Calculated properties

formula	symmetry	system	theory	result	lab value
SnS2	Fd-3m	-	DFT-r2SCAN	atomic volume 23.6 Å³ per atom	-
scheelite-type ScVO₄	-	uniaxial strain ∥ [110]: -1.6%	DFT-HSE06	c-axis length 10.68 Å; density 4.255 g cm⁻³; avg. NN distance rNN 1.793 Å; minimum first-shell distance around O 1.705 Å; d_max from O to its first coordination shell 1.728 Å; average Poisson strain 0.653 %	unstrained ScVO4 (I41/amd): density 3600 kg/m³